Computed values

Zn15NbO16 (Cm), (021) surface plane | DFT-r2SCAN | surface formation energy 0.86 J/m²
ScAgSn (P-62m), (10-11) surface | DFT-r2SCAN | surface formation energy 1.16 J/m²
Ag8PbCd15Ga8S32 (P1), (11-1) surface plane | DFT-r2SCAN | surface formation energy 0.37 J/m²
ordered In0.25Al0.75P (P-43m), Be(Al) defect | derived from HSE06, and from the study of a defect (r2SCAN, against HSE06's band edges) | distance from the dopant's acceptor transition level to the nearer of the VBM and CBM 0.17 eV
Hf4AuC2N (R-3m) | DFT-r2SCAN | formation energy -1.18 eV per atom
Nb3AsTe3 (P6_3/m) | DFT-r2SCAN | crystallographic density Dx 7.16 g/cm³ | ΔE vs. competing phases -13 meV/atom | atomization energy per atom 4.78 eV per atom | density of states at the Fermi energy 0.35 per eV per atom
YHf3N4 (R-3m) | DFT-PBEsol | crystallographic density Dx 11.78 g/cm³ | ΔE vs. competing phases 14 meV/atom | density of states at the Fermi energy 0.28 per eV per atom
RhIr5 (Cmmm), (131) surface plane, slab: large | RPBE | ΔE_CO* (RPBE) -1.792 eV
CaNiSi2O6 (C2/c) | DFT-HSE06 | theoretical direct gap Eg^dir 6.04 eV
V2P (Pnma) | r2SCAN+rVV10 | elongation of the equilibrium morphology 1.07 | degree of flatness of the equilibrium particle shape 1.03 | relative area of the most exposed facet family in the Wulff construction 38 % | mean surface energy of the equilibrium morphology 2.323 J/m² | ΔEf (5 nm particle) -0.659 eV per atom | equilibrium morphology sphericity 0.94
Zn7Mo6O24 (P-1) | r2SCAN+U | shear modulus 22 GPa | tensile modulus 57 GPa
Gd4CCl5 (C2/m) | DFT-r2SCAN | cell volume per atom 24.3 Å³ per atom
ZrSeS (P3m1) | the single-layer tool (HSE06, on r2SCAN+D4's structure) | isolated monolayer bandgap (HSE06) 1.49 eV
ordered Mg0.5Cd0.5Se (P-4m2) | the study of doping limits (r2SCAN, against HSE06's band edges) | CBM energy minus n-type Fermi-level pinning energy -0.57 eV | p-type Fermi level limit above Ev 0.15 eV
ReFe15Pt40 (P1) | DFT-r2SCAN | cell volume per atom 14.7 Å³ per atom
HfMoSi (Pnma) | DFT-r2SCAN | bulk modulus B0 197 GPa